First-principles data

[HSE] PbZnSSe (P4/mmm, No. 123): calculated band gap = 0.00 eV